{"compound": "Co₄Fe₃Cr₅S₁₆", "space_group": "P2", "method": "r2SCAN meta-GGA", "E_f [eV per atom]": -0.76}
{"compound": "LiAlC", "space_group": "Pnma", "method": "r2SCAN+rVV10", "E_f [eV per atom]": -0.24}
{"compound": "orthorhombic gadolinium aluminate", "method": "DFT (PBE)", "E_f [eV per atom]": -3.25, "expt.": "formation enthalpy = -1785 kJ/mol (perovskite, 298 K)"}
{"compound": "Li2SiAs2", "space_group": "P-4m2", "method": "r2SCAN meta-GGA", "E_f [eV per atom]": -0.35}
{"compound": "L21 Rh₂HfIn", "method": "r2SCAN meta-GGA", "E_f [eV per atom]": -0.85}
{"compound": "ZnGaSbTe", "space_group": "Pmm2", "method": "r2SCAN+rVV10", "E_f [eV per atom]": -0.35}
{"compound": "Ca7Sb3ON", "space_group": "I4mm", "method": "r2SCAN+rVV10", "E_f [eV per atom]": -1.64}
{"compound": "CaAlSn", "space_group": "P6₃/mmc", "method": "r2SCAN meta-GGA", "E_f [eV per atom]": -0.49}
{"compound": "PdAsS", "space_group": "P2₁3", "method": "DFT (PBE)", "E_f [eV per atom]": -0.36}
{"compound": "GdCoIrSi₂", "space_group": "I4̄m2", "method": "r2SCAN meta-GGA", "E_f [eV per atom]": -0.94}
{"compound": "ZrTl", "space_group": "I4/mcm", "method": "r2SCAN meta-GGA", "E_f [eV per atom]": -0.01}
{"compound": "PaURh₂", "space_group": "F4̄3m", "method": "r2SCAN meta-GGA", "E_f [eV per atom]": -0.66}
{"compound": "VNBr₂", "space_group": "C2/m", "method": "r2SCAN+rVV10", "E_f [eV per atom]": -1.02}
{"compound": "TlBr (thallium(I) bromide)", "space_group": "P4/nmm", "method": "DFT (PBE)", "E_f [eV per atom]": -0.84, "expt.": "TlBr (Pm-3m): formation enthalpy = -173.2 kJ/mol (298.15 K)"}
{"compound": "TlCa₂SbTe₄", "space_group": "Cmmm", "method": "r2SCAN meta-GGA", "E_f [eV per atom]": -1.08}
{"compound": "RbLi2Br3", "space_group": "Cmc21", "method": "r2SCAN meta-GGA", "E_f [eV per atom]": -1.81}
{"compound": "NaLu(IO3)4", "space_group": "P1", "method": "DFT (PBE)", "E_f [eV per atom]": -0.89}
{"compound": "Fe3(HPO4)(H2PO4)(OH)6", "space_group": "Cm", "method": "r2SCAN+U+rVV10", "E_f [eV per atom]": -1.59}
{"compound": "BaCu₂P₄", "space_group": "Cmce", "method": "r2SCAN meta-GGA", "E_f [eV per atom]": -0.55}
{"compound": "Ag₂MgHfO₄", "space_group": "C2/m", "method": "DFT (PBE)", "E_f [eV per atom]": -2.00}
{"compound": "LiNb(AsO₄)₂", "space_group": "C2/m", "method": "r2SCAN+rVV10", "E_f [eV per atom]": -1.91}
{"compound": "La4BiO4I", "space_group": "Cmmm", "method": "DFT (PBE)", "E_f [eV per atom]": -2.81}
{"compound": "Li₂Pd₂Sn", "space_group": "R3m", "method": "r2SCAN meta-GGA", "E_f [eV per atom]": -0.57}
{"compound": "SbSeI (antimony selenoiodide)", "space_group": "Pnma", "method": "r2SCAN meta-GGA", "E_f [eV per atom]": -0.36, "expt.": "formation enthalpy = -22.3 kcal/mol (vapour pressure measurement)"}
{"compound": "CoIn", "space_group": "P6/mmm", "method": "r2SCAN meta-GGA", "E_f [eV per atom]": 0.02}
{"compound": "LiFeS₂", "space_group": "P1", "method": "r2SCAN+rVV10", "E_f [eV per atom]": -0.89}
{"compound": "Sr2AsCl", "space_group": "R-3m", "method": "HSEsol", "E_f [eV per atom]": -1.86}
{"compound": "BaCuN", "space_group": "C2/c", "method": "DFT (PBE)", "E_f [eV per atom]": -0.36}
{"compound": "NbBeB", "space_group": "Pmma", "method": "r2SCAN meta-GGA", "E_f [eV per atom]": -0.62}
{"compound": "Li₂CaCr₂F₈", "space_group": "P422", "method": "r2SCAN+U", "E_f [eV per atom]": -3.15}
{"compound": "CuMnS₂", "space_group": "Pna2₁", "system": "spin-restricted", "method": "DFT (PBE)", "E_f [eV per atom]": -0.28}
{"compound": "ReTcCoP", "space_group": "I4̄", "method": "r2SCAN meta-GGA", "E_f [eV per atom]": -0.26}